Calculated properties

Q: What does PBEsol give for trigonal LaScNi2Sn2 (P-3m1, trigonal) ([11-20]–[0001] shear strain: +1.5%)?
A: The lowest optical phonon at the zone centre (negative if imaginary) is 90.04 cm⁻¹.

Q: What does MACE-MPA-0 (machine-learned potential) give for trigonal ordered Hf0.5Ti1.5Ga (P-3m1, trigonal)?
A: The lowest optical phonon at the zone centre (negative if imaginary) is 86.26 cm⁻¹.

Task: estimate the PET-MAD-S 1.6 (machine-learned potential) result for rhombohedral cesium hexachloroniobate(V) (R-3, rhombohedral) (8 GPa).
Answer: lowest optical phonon at the zone centre (negative if imaginary) 84.91 cm⁻¹

Task: estimate the PET-MAD-S 1.6 (machine-learned potential) result for tetragonal YScCdAg (P4mm, tetragonal).
Answer: lowest optical phonon at the zone centre (negative if imaginary) 87.40 cm⁻¹